Within PBE+D3, Sn4Se5S3 in Cm is found to have a conduction-band effective mass of 0.33 m₀.